{"compound": "Hg3ZnSTe3", "space_group": "R3m", "method": "r²SCAN", "volume [Å^3/atom]": 31.4}